Simulation summary

r2SCAN on HSE06 geometries predicts that a nitrogen-on-silicon antisite (N_Si) in β-silicon nitride (charge 0, spin 1/2, about C1 symmetry, nucleus: N with 2 Si at 1.64 Å, 2.31 Å from the atom with the most spin) (remark: in a test radical the isotropic part was over 25% off the all-electron value) has an isotropic ¹⁴N hyperfine coupling a of 48.0 MHz and an axial ¹⁴N hyperfine coupling b (A∥ = a + 2b) of 9.08 MHz.